DD-r2SCAN run on rutile titanium dioxide (No. 136), Cu(Ti), μ_tot(q = 0) = 3 μB, μ_tot(q = -1) = 2 μB (remark: the same atoms are lower as another defect; depends on the cell's size; the host also self-traps holes; from an extrapolated curve; such barriers missed their lab check, and real ones can be far lower) finished: classical capture barrier from the configuration-coordinate curves (hole capture at charge -1) = 0.11 eV, Marcus capture barrier (hole capture at charge -1) = 0.10 eV
HISS run on silicon-I, (Zn(Si) + As(Si)) complex, μ_tot(q = 0) = 1 μB, μ_tot(q = -1) = 0 μB (remark: from an extrapolated curve; such barriers missed their lab check, and real ones can be far lower) finished: classical capture barrier from the configuration-coordinate curves (electron capture at charge 0) = 0.62 eV, classical capture barrier from the configuration-coordinate curves (hole capture at charge -1) = 0.21 eV
DD-r2SCAN run on monoclinic HfO2 (P21/c), W on Hf's site next to a vacancy of Hf, net spin 1 μB at charge -1 and 0 μB at charge -2 (remark: one charge is never the lowest (negative U); such barriers missed their lab check, and real ones can be far lower) finished: classical capture barrier from the configuration-coordinate curves (electron capture at charge -1) = 1.63 eV, Marcus capture barrier (electron capture at charge -1) = 1.39 eV
hybrid DFT (HSE06) run on HfZrO₄ (HZO) (No. 7), (Hᵢ + W(Hf)) complex, net magnetization 1 μB (q = -2), 0 μB (q = -3), metastable geometry for q = -2 (remark: such barriers missed their lab check, and real ones can be far lower) finished: classical capture barrier from the configuration-coordinate curves (electron capture at charge -2) = 0.00 eV, Marcus capture barrier (electron capture at charge -2) = 0.00 eV
DD-r2SCAN run on 4H-silicon carbide, (Sc(Si) + P(C)) complex, on the quasi-cubic site of C and the quasi-cubic site of Si, net spin 1 μB at charge +1 and 0 μB at charge 0 (remark: from an extrapolated curve; such barriers missed their lab check, and real ones can be far lower) finished: classical capture barrier from the configuration-coordinate curves (hole capture at charge 0) = 0.01 eV
HISS run on w-aluminum nitride, P(N), net magnetization 0 μB (q = +2), 1 μB (q = +1), metastable geometry for q = +2 (remark: a lower electronic state was found; one vibration describes it poorly; such barriers missed their lab check, and real ones can be far lower) finished: classical capture barrier from the configuration-coordinate curves (hole capture at charge +1) = 0.18 eV
hybrid DFT (HSE06) run on alpha-Al2O3 (R-3c), Cu on Al's site, net spin 1 μB at charge -1 and 0 μB at charge -2 (remark: from an extrapolated curve; such barriers missed their lab check, and real ones can be far lower) finished: classical capture barrier from the configuration-coordinate curves (hole capture at charge -2) = 2.24 eV
hybrid DFT (HSE06) run on monoclinic zirconium dioxide, C(O), oxygen site having 3 zirconium neighbours, mean distance 2.09 Å, excess of spin-up over spin-down worth 0 μB at charge +4 and 1 μB at charge +3 (remark: it has rearranged away from the named sites; from an extrapolated curve; such barriers missed their lab check, and real ones can be far lower) finished: classical capture barrier from the configuration-coordinate curves (electron capture at charge +4) = 0.59 eV
HISS run on beta-gallium(III) oxide (No. 12), (Vac(Ga) + Ca(Ga)) complex, at Ga sites with 4 O neighbors (average 1.84 Å) and 6 O neighbors (average 2.00 Å), spin moment 1 μB in the -1 charge state and 0 μB in the -2 charge state (remark: one charge is never the lowest (negative U); the host also self-traps holes; from an extrapolated curve; such barriers missed their lab check, and real ones can be far lower) finished: classical capture barrier from the configuration-coordinate curves (hole capture at charge -2) = 0.23 eV
DFT (r2SCAN) run on bixbyite indium(III) oxide, (Hᵢ + C(O)) complex, μ_tot(q = +2) = 1 μB, μ_tot(q = +1) = 0 μB (remark: it has rearranged away from the named sites; one charge is never the lowest (negative U); such barriers missed their lab check, and real ones can be far lower) finished: classical capture barrier from the configuration-coordinate curves (electron capture at charge +2) = 0.12 eV
hybrid DFT (HSE06) run on α-quartz silica (No. 154), (Fᵢ + Hf(Si)) complex, net magnetization 0 μB (q = +1), 1 μB (q = 0), metastable geometry for q = +1 (remark: the same atoms are lower as another defect; one vibration describes it poorly; from an extrapolated curve; such barriers missed their lab check, and real ones can be far lower) finished: classical capture barrier from the configuration-coordinate curves (electron capture at charge +1) = 0.47 eV
DD-r2SCAN run on bixbyite yttria, Zr(Y), Y site with 6 O ligands, mean bond length 2.28 Å, net spin moment 0 μB when the charge is +1 and 1 μB when it is 0, metastable geometry at charge +1 (remark: from an extrapolated curve; such barriers missed their lab check, and real ones can be far lower) finished: classical capture barrier from the configuration-coordinate curves (electron capture at charge +1) = 0.00 eV, Marcus capture barrier (electron capture at charge +1) = 0.01 eV